Computed values

When ZnCdNi4O8 in F-43m is calculated with MACE-MPA-0 (machine-learned potential) (remark: doubtful: the cell and its end members may not have kept one structure), the energy of mixing from ZnNi2O4 and CdNi2O4 in the Fd-3m structure is 11.91 meV/atom.